Calculated properties

- alpha-quartz SiO2 [P3221, no. 154]: PBEsol0 (remark: doubtful: it includes the strain energy of another functional's geometry) E − E(C2221) 1.72 meV/atom